Computed values

Formula & Case & Theory & Remark & Quadrupole coupling eQVzz/h of ¹⁷O [MHz] & Net spin on the atom (in its Voronoi cell) [electrons] \\
\hline
monoclinic hafnium oxide & In$_\text{Hf}$-Cu$_\text{i}$ pair, charge -1, spin 1/2, about C1 symmetry, nucleus: O with 4 Hf at 2.09 to 2.30 Å and 1 Cu at 2.27 Å, 2.27 Å from the atom with the most spin & r2SCAN on HSE06 geometries & this charge is never the stable one & 1.11 & 0.073 \\